RbLiBiF6 (P-31c) | r²SCAN | volume 18 Å³ per atom
Fe2OsCl8 (P-1, #2) | r2SCAN+U+rVV10 | volume 23 Å³ per atom
LaYC (C2/m, #12) | r2SCAN+rVV10 | volume 25 Å³ per atom
Rb3BiF7 (Cm, #8) | r²SCAN | volume 20 Å³ per atom
Sr5Ge2P (I4/mcm, #140) | r²SCAN | volume 31 Å³ per atom
Co2MnO6 (C2/m) | r2SCAN+U+rVV10 | volume 10 Å³ per atom
KLiBiF6 (P-31c, #163) | r²SCAN | volume 17 Å³ per atom
NaAg2VF8 (Pm, #6) | r2SCAN+rVV10 | volume 13 Å³ per atom
SnSb3(PO4)4 (Pm, #6) | r²SCAN | volume 14 Å³ per atom
Np3O8 (Cmmm, #65) | r²SCAN | volume 15 Å³ per atom
Cs6Br3Cl2 (C2/m, #12) | r2SCAN+rVV10 | volume 49 Å³ per atom
Ba2Ni2In (C2/m) | r2SCAN+rVV10 | volume 32 Å³ per atom
La2Y3N4 (C2/m, #12) | r²SCAN | volume 18 Å³ per atom
Cs6I2Br3 (C2/m, #12) | r2SCAN+rVV10 | volume 56 Å³ per atom
Sr4BiO6 (R-3c, #167) | r²SCAN | volume 17 Å³ per atom
BaSr3Ca3 (R-3, #148) | r²SCAN | volume 52 Å³ per atom